DFT results

Calculations on the gas-phase reaction Si(nBu)F3 → SiF3 + nBu with PBE0-D3(BJ) yield a reactant Si-C distance to the leaving group of 1.832 Å, a total bond order to the leaving ligand (Wiberg-Mayer analysis) of 0.85, a relaxed force constant of the bond that breaks of 324 N/m, a net Bader charge on the leaving group in the reactant of -0.65 e and an unrelaxed electronic dissociation energy of 445 kJ/mol.
With PBE0-D3(BJ), we obtain for the gas-phase reaction Si(CF3)4 → Si(CF3)3 + CF3 a reactant Si-C distance to the leaving group of 1.935 Å, a total bond order to the leaving ligand (Wiberg-Mayer analysis) of 0.83, a relaxed force constant of the bond that breaks of 251 N/m, a net Bader charge on the leaving group in the reactant of -0.69 e and an unrelaxed electronic dissociation energy of 341 kJ/mol.
With PBE0-D3(BJ), we obtain for the gas-phase reaction Si(iPr)F3 → SiF3 + iPr a reactant Si-C distance to the leaving group of 1.842 Å, a total bond order to the leaving ligand (Wiberg-Mayer analysis) of 0.83, a relaxed force constant of the bond that breaks of 311 N/m, a net Bader charge on the leaving group in the reactant of -0.64 e and an unrelaxed electronic dissociation energy of 423 kJ/mol.
With PBE0-D3(BJ), we obtain for the gas-phase reaction Si(CH2Ph)Cl3 → SiCl3 + CH2Ph a reactant Si-C distance to the leaving group of 1.859 Å, a total bond order to the leaving ligand (Wiberg-Mayer analysis) of 0.84, a relaxed force constant of the bond that breaks of 285 N/m, a net Bader charge on the leaving group in the reactant of -0.63 e and an unrelaxed electronic dissociation energy of 385 kJ/mol.
Calculations on the gas-phase reaction SiMe3(OMe) → SiMe2(OMe) + Me with PBE0-D3(BJ) yield a reactant Si-C distance to the leaving group of 1.871 Å, a total bond order to the leaving ligand (Wiberg-Mayer analysis) of 0.85, a relaxed force constant of the bond that breaks of 284 N/m, a net Bader charge on the leaving group in the reactant of -0.71 e and an unrelaxed electronic dissociation energy of 428 kJ/mol.
With PBE0-D3(BJ), we obtain for the gas-phase reaction Si(CH2tBu)F3 → SiF3 + CH2tBu a reactant Si-C distance to the leaving group of 1.838 Å, a total bond order to the leaving ligand (Wiberg-Mayer analysis) of 0.86, a relaxed force constant of the bond that breaks of 314 N/m, a net Bader charge on the leaving group in the reactant of -0.64 e and an unrelaxed electronic dissociation energy of 448 kJ/mol.
With PBE0-D3(BJ), we obtain for the gas-phase reaction SiMe3Et → SiMe2Et + Me a reactant Si-C distance to the leaving group of 1.876 Å, a total bond order to the leaving ligand (Wiberg-Mayer analysis) of 0.89, a relaxed force constant of the bond that breaks of 281 N/m, a net Bader charge on the leaving group in the reactant of -0.71 e and an unrelaxed electronic dissociation energy of 424 kJ/mol.
With PBE0-D3(BJ), we obtain for the gas-phase reaction SiMe4 → SiMe3 + Me a reactant Si-C distance to the leaving group of 1.876 Å, a total bond order to the leaving ligand (Wiberg-Mayer analysis) of 0.89, a relaxed force constant of the bond that breaks of 283 N/m, a net Bader charge on the leaving group in the reactant of -0.71 e and an unrelaxed electronic dissociation energy of 425 kJ/mol.